DFT results

compound, space group, case, theory, result
Ni3Al, Pm-3m, "randomly placed Ni atoms on Al sites, 12.0 per 100 lattice sites, or 48% of the Al sites, begun with parallel moments", PBEsol, density 8.54 g/cm³; volume change from the perfect crystal with as many sites (uncertain by 0.5 points or more) -2.3 %
"Ca-doped polar orthorhombic (Pca2_1) Hf0.5Zr0.5O2 with Ca on 3.12% of cation sites, compensating vacancies on 1.56% and uncompensated vacancies on 1.56% of the O sites", -, "zero stress, one Zr16Hf15CaO62 special quasirandom structure (SQS)", r²SCAN+rVV10, density 7.988 g/cm³; effective polar phonon frequency 301 cm-1